DFT results

| Crystal | Symmetry | Theory | Modulus of rigidity [GPa] | Modulus of elasticity [GPa] |
|---|---|---|---|---|
| Ta4Co8Ga3Al | P4/mmm | r²SCAN | 110 | 283 |